We ran HSE06 on CsPSeS2 (Immm) and found that its calculated band gap is 2.48 eV.